{"compound": "Tl3GaS3 (thallium gallium sulfide)", "space_group": "P-1", "method": "optB86b-vdW", "magnetization M [μB per atom]": 0.00}
{"compound": "structure 725113 of In2O3 in the −1 charge state after incorporation of 1 Al, 1 N and 2 H and removal of 1 In", "method": "PBEsol", "E − E_start [eV]": -2.95}
{"compound": "ZrPt2P2 (zirconium platinum phosphide)", "space_group": "P-3m1", "system": "(0001) facet", "method": "learned potential, on a structure that it relaxed and DFT didn't", "MLIP adsorption energy E_ads of H at the MLIP-relaxed geometry [eV]": 0.11, "OH adsorption energy from relaxation with a machine-learned potential [eV]": 0.87, "MLP-predicted E_ad of H minus that of OH on the MLP-relaxed structure [eV]": -0.76}
{"compound": "Al2O3: α-Al2O3 with 1 C and 2 Ga added, and 1 Al and 1 O removed, in charge state −1, structure 9b2ba8", "method": "PBEsol", "E − E_start [eV]": -2.08}